DFT results

La2CoNi3Ge4 in P-4m2
functional: r²SCAN
number of electrons in occupied 3d states per Ni atom: 8.9
nickel 3d band centre (filled states only, Fermi level at zero): -1.99 eV
number of electrons in occupied 4s states per Ge atom: 1.4
germanium 4s band centre (filled states only, Fermi level at zero): -8.87 eV
number of electrons in occupied 4p states per Ge atom: 3.0
germanium 4p band centre (filled states only, Fermi level at zero): -3.16 eV

AgInBi in Immm
functional: r²SCAN+rVV10
zz component of the Bi electric-field-gradient tensor in its principal axis system: 17.7 ×10²¹ V/m²
EFG asymmetry parameter η at the Bi site: 0.14
magnitude of CQ(Bi): 180 MHz
highest nuclear quadrupole resonance frequency of bismuth: 30.0 MHz

monoclinic Au2 Ca1 Sn3 in C2/m
functional: r²SCAN
density of states at the Fermi level with spin-orbit coupling: 0.38 per eV per atom

hexagonal B1 Gd3 O9 W1 in P6₃
functional: r²SCAN
me* (DOS): 2.5 m_e
Nc at 300 K: 9.7e+19 cm^-3
E(next same-spin CB) − E(lowest CB): 0.18 eV
energy of the opposite-spin conduction band minimum above the CBM: 0.02 eV
hole effective mass: 3.9 m_e
hole DOS mass mdh: 3.0 m_e

hexagonal Mn6 Sn6 Tm1 in P6/mmm
functional: r²SCAN
remark: metallic, and in good metals electrons carry most of the heat
B/G: 1.31
vl: 4.04 km s⁻¹
shear sound velocity: 2.48 km s⁻¹
Debye sound velocity vD: 2.74 km s⁻¹
Debye temperature (ΘD): 305 K
lower limit of lattice thermal conductivity: 0.70 W m-1 K-1

orthorhombic Cu1 Ir1 Rh1 Zr1 in Pmmm
functional: r²SCAN
atomic volume: 14.9 Å^3/atom

monoclinic C1 Cr1 Fe2 Sn1 in C2/m
functional: r²SCAN
zz component of the Cr electric-field-gradient tensor in its principal axis system: -7.84 ×10²¹ V/m²
EFG asymmetry parameter η at the Cr site: 0.14
magnitude of CQ(Cr): 28.4 MHz
highest nuclear quadrupole resonance frequency of chromium: 14.3 MHz
zz component of the Fe electric-field-gradient tensor in its principal axis system: -8.27 ×10²¹ V/m²
EFG asymmetry parameter η at the Fe site: 0.47

monoclinic Br5 La1 Ra1 in C2/c
functional: r²SCAN+rVV10
formation energy from the elements: -2.39 eV atom⁻¹

K3NaCr2Br9 in P-3m1
functional: r²SCAN+U+rVV10
chromium site moment: 3.25 Bohr magnetons

rhombohedral Mn1 Na3 O8 Rh3 in R-3m
functional: r²SCAN+U shifted to the HSE06 gap
RI (long-wavelength limit): 2.32
optical permittivity ε_opt: 5.36
index of refraction at 589 nm: 2.49
long-wavelength birefringence: 0.407
birefringence value (Δn) at λ = 589 nm: 0.525
optical absorption edge at 1 μm⁻¹ (direct transitions only): 2.52 eV

orthorhombic Ag1 Br5 Cu1 K2 in Cmc2₁
functional: r²SCAN+U+rVV10
formation energy from the elements: -1.10 eV atom⁻¹

HfGe in Cmcm
functional: r²SCAN
optical dielectric constant (real part, 633 nm): 3.3
optical dielectric constant (imaginary part, 633 nm): 20